Simulation summary

We ran PBEsol on BaLiAs (P4/nmm) (remark: doubtful: the gap is so narrow that the bands may be crossed or inverted) and found that its calculated E$_{gap}$ is 0.1 eV.
When Cs2K2BeBi2 (R-3m) is calculated with PET-MAD-S 1.6 (machine-learned potential), the V/N is 49 Å³ per atom.